[HSE06 on r²SCAN geometries] InGaZnO4 with an amorphous structure, O atom (neighbours Zn at 1.87 Å (which has 4 O), Zn at 2.01 Å (4 O), Zn at 2.07 Å (6 O), In at 2.14 Å (6 O); 2.59 Å from the defect) at interstitial H (charge 0; as H on metal; nearest metals Zn at 1.9 Å, In at 2.7 Å, Ga at 2.9 Å, Ga at 3.2 Å and In at 3.2 Å) (remark: a learned potential made the glass; the structure isn't a minimum in HSE06; this form is never the stable one in HSE06): A_iso(¹⁷O) = -16.1 MHz, principal value of A(¹⁷O) with the smallest magnitude = -8.0 MHz, principal ¹⁷O HFCC (middle in magnitude) = -8.1 MHz, largest-magnitude principal value of the ¹⁷O hyperfine tensor = -32.2 MHz